Computed values

- Ge2N2O (Cmc21, #36), neutral vacant O site, supercell size: 30 atoms: PBEsol average outward movement of the atoms coordinating the defect site -0.265 Å, largest host-atom relaxation distance 0.300 Å